crystal; symmetry; method; remark; F K-edge XANES first-peak cross section (BSE) [Mb]
triclinic CsGaSO₃Cl₃F; P1; the Bethe-Salpeter equation for an X-ray absorption spectrum (on r²SCAN's bands); -; 3.07
triclinic NF₃ (nitrogen trifluoride); P-1; the Bethe-Salpeter equation for an X-ray absorption spectrum (on r²SCAN's bands); -; 4.83
orthorhombic NO₂F (nitryl fluoride); Fmm2; the Bethe-Salpeter equation for an X-ray absorption spectrum (on r²SCAN's bands); -; 3.79
Na2Mg3F8; C2/m; the Bethe-Salpeter equation for an X-ray absorption spectrum (on r²SCAN's bands); at one of F's 3 sites; 1.36
hexagonal BaGa(BO₃)F₂; P6₃/m; the Bethe-Salpeter equation for an X-ray absorption spectrum (on r²SCAN's bands); -; 0.80